amorphous In-Zn-O with In:Zn = 2:1, O atom (bonded to 3 In and 1 Zn; 3.29 Å from the defect) at an O vacancy holding one H (charge +1; as H on metal; the missing O was bonded to 4 In and 1 Zn; nearest metals Zn at 2.1 Å, In at 2.3 Å, In at 2.3 Å, In at 2.5 Å and In at 2.7 Å) by r²SCAN (remark: such values missed their lab check; a learned potential made the glass) => nuclear quadrupole coupling constant C_Q of ¹⁷O 4.87 MHz, electric-field-gradient (EFG) asymmetry η 0.46
Zn2SnO4 (space group P4122), Sc on Zn's site, on the 4a site with 6 O neighbours at a mean 2.13 Å by DD-RSH-CAM + a hydrogenic model with r2SCAN's band mass (remark: less sure for a partly filled d or f shell; the host's gap may be too wide; this method missed its lab check) => ε(+/0) − Ev 4.75 eV, Ec − ε(+/0) 0.03 eV
the reaction AlH(CH3)I* → AlH(CH3)* + I* on Al/Cu-terminated η2-CuAl(001) (axes b < c < a) by harmonic transition-state theory on r2SCAN+rVV10//rev-vdW-DF2 (remark: the same calculation in rev-vdW-DF2 missed its lab check on barriers) => log10 of the forward rate coefficient in s⁻¹ at 200 °C 9.2, log10 of the forward rate coefficient in s⁻¹ at 300 °C 9.9, log10 of the forward rate coefficient in s⁻¹ at 400 °C 10.3, log10 of the backward rate constant in site⁻¹ s⁻¹ at 300 °C and unit coverages 9.6, log10 of the fraction of gas-phase collisions with the surface that lead to reaction at 300 °C 0.0
(CH3)3CNH2 on Ru(0001) precovered with C10H14 (p-cymene) at 0.6 per nm², 1.59 nm² cell, cymene: p-cymene by r2SCAN+rVV10//rev-vdW-DF2 (remark: the same calculation in rev-vdW-DF2 missed its lab check on clean surfaces; the clean surface's cell may differ in width) => change in adsorption energy relative to the clean surface (positive = weaker binding) 0.20 eV
a 6-atom Fe cluster on Cu(100), unreacted with the surface by r2SCAN+rVV10 (remark: this method missed its lab check; rests on an intact structure that is metastable against reacting with the surface) => energy of the heaped or upright form relative to the flat-lying form 0.17 eV
bare (100)-oriented MgO surface, one impact of a neutral 50 eV Ar atom, incident along the normal, aimed at a point 0.1 Å from the middle of the widest gap between the top atoms, on a line that passes 1.40 Å from O at the top and 1.45 Å from Mg at the top, slab at 0 K, at the moment of the greatest force on the projectile by r2SCAN molecular dynamics (remark: the total energy wasn't well conserved; one trajectory, not a mean) => projectile kinetic energy Ek 26.45 eV
antipolar orthorhombic (Pbca) Hf0.5Zr0.5O2 with Se on 6.25% of the anion sites, stress-free, Hf16Zr16O60Se4 SQS supercell, one configuration by r2SCAN+rVV10 (remark: not checked against measurements; the antipolar phase is strongly distorted) => theoretical VBM–CBM gap (counting any defect levels) 1.8 eV
water-solvated [Zr(C8H4O4)(OH)2(H2O)3] complex, capped octahedral, singlet, ligand bound by 2 carboxyl O; ligand, in any protonation state: phthalate by B3LYP-D4/C-PCM with no outer waters => length of the O–H bond to the most positive H atom 0.972 Å, zero point energy EZP 544.8 kJ mol⁻¹, coordination number of Zr 7
(110) face of GaAs whose topmost Ga atoms each carry one OH and whose topmost As atoms each carry one H, band of the bend of OH bonded to Ga (mixed with the rock of CH3 bonded to Si; the lower in wavenumber of 2 such; 2 modes per cell) at the reacting site after the step O-H* + SiMe3(NMe2) → O-SiMe3* + HNMe2, 1.4 nm² supercell by GGA-PBEsol (remark: not checked against measurements; the product may have lower forms) => IR intensity per cell with the field normal to the surface 12 km/mol
W_Zn with added H near the a-Al2O3/a-InGaZn4O7 interface, a-Al2O3 side of interface 1, d = 0.0 Å by HSE (remark: one site in one model; the passivant doesn't stay bonded at the defect; its depth differs with its charge) => total spin magnetisation in charge state +5 0.00 μB
aqueous [La(NO3)(OH)(H2O)6]⁺ ion, distorted dodecahedral, singlet, ligand bound by 1 O; ligand, in any protonation state: nitrate by ωB97M-V/SMD//B3LYP-D4 with no outer waters => La–ligand Wiberg bond order (O donor) 0.26, WBI of the La–O(hydroxide) bond 0.54, smallest La–O(water) Wiberg bond index (WBI) 0.19, largest La–water Wiberg bond order 0.25
rhodium aluminide (space group #221), vacancy-mediated silicon diffusion, substitutional on the Al site, paired with V_Al by RPBE on r2SCAN geometries (remark: not checked against measurements; activation energies built on it missed their lab check) => Em (3D) 2.04 eV, highest transition-state energy among the impurity hops, referenced to the ground-state impurity–vacancy complex 1.52 eV
V_O–H complex near the SiO2/polar GaN interface, a-SiO2/GaN(000-1) N-face, interface 2, 1.4 Å into the a-SiO2 by r²SCAN (remark: one site in one model; the passivant doesn't stay bonded at the defect; not checked against measurements) => binding energy of H relative to an interstitial H 3.9 Å into the amorphous SiO2, EF at the conduction-band minimum of GaN (positive = bound) -0.07 eV
2-atom Re cluster adsorbed on Si(111) whose top Si atoms each carry one CH3, non-reacted adsorption configuration by HSE06+D3(BJ)//r2SCAN+rVV10 (remark: the same calculation in r2SCAN+rVV10 missed its lab check; rests on an intact structure that is metastable against reacting with the surface) => energy of the heaped or upright form relative to the flat-lying form -0.12 eV
gas-phase dissociative electron attachment e⁻ + WOCl4(NCMe) → WOCl3(NCMe)⁻ (rearranged) + Cl, NCMe: acetonitrile by r2SCAN-D4//ωB97X-D3(BJ) (remark: not checked against measurements) => 0 K thermochemical threshold energy 0.12 eV
gaseous Co(CO)2(NO)(NH3), name: amminedicarbonyl(nitrosyl)cobalt by binary-encounter-Bethe (BEB) theory on G0W0 levels//ωB97X-D3(BJ) (remark: not checked against measurements; spin-contaminated) => total electron impact ionisation cross-section at 50 eV 14.9 Å², total electron impact ionisation cross-section at 70 eV 16.6 Å², total electron impact ionisation cross-section at 100 eV 17.1 Å², total electron impact ionisation cross-section at 200 eV 15.0 Å², total electron impact ionisation cross-section at 500 eV 9.71 Å², total electron impact ionisation cross-section at 1000 eV 6.14 Å²
titanium carbide (space group #225), vacancy-mediated sodium diffusion, substitutional on the Ti site, paired with V_Ti by optB86b-vdW on r2SCAN geometries (remark: the same calculation in r2SCAN missed its lab check; a lower path may be missing) => Ea for diffusion at constant cv 2.47 eV
beta-silicon nitride, nitrogen-site oxygen next to interstitial hydrogen, at the N site with 3 Si neighbors (average distance 1.74 Å), spin moment 1 μB in the -1 charge state and 0 μB in the -2 charge state, with the -1 charge state in a metastable structure by r²SCAN (remark: one charge is never the lowest (negative U); it has rearranged away from the named sites; the pair isn't bound at some charges) => generalised configuration coordinate offset ΔQ between the -1 and -2 charge states 4.98 amu^½ Å, largest atom displacement on changing charge state, -1/-2 0.89 Å
clean (10-10) surface of InN, reaction InCH3(g) → InCH3* (adsorption of a growth species), surface cell area 1.61 nm² by rev-vdW-DF2//r2SCAN+rVV10 (remark: not checked against measurements) => energy of adsorption (negative when energetically favourable) -2.28 eV
ordered Hf0.5Zr0.5O2 (space group #4), hafnium-site lead, alloy with an ordered atomic arrangement by DD-RSH-CAM (remark: a further charge may be stable) => maximum stable charge state, q_max 0.00 e, lowest stable charge state -2 e
OH-terminated anatase TiO2(001) (4.7 terminal OH nm⁻²), Cl atom (in AlCl2; bonded to Al; accepting an H bond from O; one of 2 alike) of the adsorbed product of the step O-H* + AlCl3 → O-AlCl2* + HCl, adsorption density 0.78 nm⁻² by r2SCAN on r2SCAN+rVV10 geometries (remark: the real surface's full reconstruction is left out; the product may have lower forms) => Bader atomic charge q(Cl) in the electronic ground state -0.79 e, Cl Bader charge (core-hole state, incl. hole charge) 0.04 e, Bader electron gain ΔN of the adsorbate in response to core ionization (overestimates the transferred charge) 0.14, range (max − min) of Cl 2p3/2 shifts over like atoms in the initial-state approximation 0.07 eV
decomposition of surface-bound CH2CHN(CH2)CH2 to surface-bound CH2CHNCH2 and CH2 on aluminum-terminated Ni2Al3(10-11) by rev-vdW-DF2 => N–C distance in the transition state, breaking bond 2.25 Å, ν_imag of the transition state (magnitude, slab frozen) 387 cm⁻¹, net atomic Bader charges summed over the adsorbate in the transition state -2.00 e, ΔE_ZPE‡ for the forward reaction -0.15 eV
the reaction NH2* → NH* + H* on Si/Ti-terminated Ti5Si3(0001) by rev-vdW-DF2 (remark: not checked against measurements; the program warned about an electronic state) => reaction energy for separately adsorbed reactants and products -1.80 eV
amorphous Ga-Zn-O with Ga:Zn = 2:1, O atom (bonded to 2 Ga and 1 Zn; 2.67 Å from the defect) at an O vacancy holding two H (charge +2; as one H on metal and a hydroxyl; the missing O was bonded to 2 Ga and 1 Zn; nearest metals Ga at 1.8 Å, Ga at 1.9 Å, Zn at 3.2 Å, Ga at 3.4 Å and Ga at 3.5 Å) by HSE06 on r2SCAN geometries (remark: such values missed their lab check; a learned potential made the glass) => nuclear quadrupole coupling constant C_Q of ¹⁷O 5.28 MHz
amorphous In-Ga-O with In:Ga = 2:1, O atom (bonded to 2 In and 1 Ga; 2.99 Å from the defect) at an O vacancy holding one H (charge +1; as H on metal; the missing O was bonded to 2 In and 1 Ga; nearest metals In at 1.9 Å, Ga at 2.0 Å, In at 2.5 Å, In at 3.4 Å and In at 3.4 Å) by r²SCAN (remark: such values missed their lab check; a learned potential made the glass) => nuclear quadrupole coupling constant C_Q of ¹⁷O 4.24 MHz, electric-field-gradient (EFG) asymmetry η 0.61
amorphous Ga2O3, O atom (bonded to 3 Ga at 1.82 to 1.93 Å) (the highest in coupling of 3 such), defect-free, quenched sample 5 by HSE06 on r2SCAN geometries (remark: such values missed their lab check; a learned potential made the glass) => nuclear quadrupole coupling constant C_Q of ¹⁷O 6.37 MHz
cleavage of the Si–O bond by aqueous OH⁻ in the Si(OSiH3)F2-OSiH3 cluster model of SiO2, 6 additional explicit H₂O, etchant at 1 mol L⁻¹, associative reaction path by LC-ωPBE-D3(BJ)/SMD//B3LYP-D4 (remark: this method missed its lab check) => G(INT3, adduct) − G(separated reactants) at 25 °C 7.7 kJ mol⁻¹, ΔG(TS4) vs. separated reactants (H transfer, 25 °C) 10.3 kJ mol⁻¹, free energy of the adduct INT4 relative to the isolated reactants at 25 °C 3.1 kJ mol⁻¹, G_rel of the 5th intermediate (adduct, T = 25 °C, referenced to separated reactants) 0.7 kJ mol⁻¹, G_rel of the product complex (25 °C, reference: infinitely separated reactants) -36.3 kJ mol⁻¹
hafnium silicate (space group #141), oxygen-site nitrogen next to silicon-site phosphorus, charge 0, Cs symmetry, local vibrational mode: the 2nd highest of 2, in a phonon gap by r²SCAN (remark: its lab check passed, but had no case like this; may lie within the host's longitudinal optical band) => wave number within the harmonic approximation 708 cm⁻¹, harmonic LVM frequency (defect nitrogen as ¹⁵N instead of ¹⁴N) 702 cm⁻¹
loss of one O atom from adsorbed HCHO to the Mo(110) surface, leaving CH2* and O*, at a chlorine precoverage of 8.9 atoms per nm², 1.12 nm² surface supercell by RPBE//rev-vdW-DF2 (remark: the layer rearranges into a higher form than its reference, and a lower one may exist; any barrier to entering the layer is left out) => saddle-point energy with respect to the gaseous reactant 1.18 eV
aqueous reaction with reactants SiH2F(SiH3) and NH2OH and products SiH2F(ONH2) and SiH4, in pure water, 1 M undissociated molecules, continuum solvation only by ωB97M-V/C-PCM//B3LYP-D4 (remark: checked against only a few measurements) => ΔrG(25 °C) -108.9 kJ mol⁻¹
Zn2SnO4 (P4122) with W/(W+Zn) = 3.12% (7.7×10²⁰ cm⁻³), ordered neutral dopants, site CN = 6 (O neighbors), undoped-host lattice (r2SCAN), site sym. 2, w/o SOC by r²SCAN (remark: not checked against measurements) => ε̄_d(maj) − EV of the W d level in the conduction band, majority spin 2.50 eV, majority-spin conduction-band W d level, bottom relative to E_VBM 2.27 eV, upper band edge of the majority-channel W d states in the conduction band relative to the VBM 2.66 eV, occupancy of the W d level in the conduction band, majority spin 100 %, share on W of the majority-spin W d level in the conduction band 74 %
TiAl (space group P4/mmm), L10 structure, in tension along [100], other stresses relaxed by GGA-PBEsol => true tensile stress σ at ε = 1% 1.15 GPa, true tensile stress σ at ε = 2.5% 3.03 GPa, true tensile stress σ at ε = 5% 6.18 GPa, true tensile stress σ at ε = 7.5% 9.30 GPa, true tensile stress σ at ε = 10% 12.2 GPa, true tensile stress σ at ε = 12.5% 14.8 GPa